Simulation summary

We ran r2SCAN+D3(BJ) on neutral Vac$_{\mathrm{O}}$ in calcium tin oxide Ca$_6$Sn$_2$O [Fm$\bar{3}$m, cubic] (36-atom cell, chemical potentials of the pure elements) and found that its formation energy is 7.11 eV.
When neutral Ir$_{\mathrm{i}}$ in intermetallic CaTi$_2$Ir$_2$ [I4/mmm, tetragonal] (cell size N$_{atoms}$ = 25) is calculated with r2SCAN meta-GGA, the largest shift of a host atom is 0.495 Å.